| formula | space group | method | total magnetic moment per atom [Bohr magnetons per atom] |
|---|---|---|---|
| Sr3Ni2WO9 | P-3m1, No. 164 | r²SCAN | 0.13 |